Calculated properties

CsCl-type caesium iodide (Pm-3m, cubic) | r2SCAN+rVV10 | phonon contribution to the Helmholtz free energy (T = 50 K) 7 meV per atom | phonon contribution to the Helmholtz free energy (T = 100 K) -7 meV per atom | phonon contribution to the Helmholtz free energy (T = 200 K) -50 meV per atom | phonon contribution to the Helmholtz free energy (T = 298 K) -106 meV per atom | phonon contribution to the Helmholtz free energy (T = 600 K) -323 meV per atom | phonon contribution to the Helmholtz free energy (T = 1000 K) -670 meV per atom
calcium erbium sulfide (CaEr<sub>2</sub>S<sub>4</sub>) (Pnma, orthorhombic) | r2SCAN (remark: without LO-TO splitting) | highest Γ-point phonon frequency 331 1/cm
Ag1 F6 Ir1 Ni1 (P-31c, trigonal), T/K = 600 | r2SCAN+U | third-order force as a percentage of the second-order force for classical thermal displacements 28 | percentage contribution of four-phonon processes to the scattering of heat-carrying phonons 25 | coherence contribution to lattice thermal conductivity in percent 34
α-NbPt<sub>3</sub> | r2SCAN | max. phonon frequency 214 1/cm | phonon band centre 132 1/cm | Debye temp. (from avg. phonon frequency) 253 K | largest frequency gap in the phonon band structure 0 1/cm | vibrational energy at 0 K 24.5 meV per atom | c<sub>v</sub> at 298 K 0.142 J/(g K)
ordered In<sub>0.25</sub>Ga<sub>0.75</sub>N (P-43m, cubic) | r2SCAN | frequency of the most intense Raman mode 516 1/cm | percent of the area under the Raman spectrum due to the strongest band 44 | Raman scattering efficiency S of the strongest mode 210 ×10⁻⁹ per cm per sr | sum of the scattering efficiencies of all Raman lines 470 ×10⁻⁹ per cm per sr | average electronic contribution to the dielectric constant 6.15
I6 K2 O18 Zr1 (R-3, rhombohedral), T/K = 300 | r2SCAN | wavenumber below which vibrational modes carry 50% of the heat current 39 1/cm | wavenumber below which vibrational modes carry 90% of the heat current 201 1/cm
Ru7 W1 (P-6m2, hexagonal), T/K = 600 | r2SCAN | third-order force as a percentage of the second-order force for classical thermal displacements 17 | percentage contribution of four-phonon processes to the scattering of heat-carrying phonons 22 | coherence contribution to lattice thermal conductivity in percent 2
HgGeS (P3m1) | r2SCAN+rVV10 | Hg phonon band center 26 1/cm | Ge phonon band center 139 1/cm | S phonon band center 242 1/cm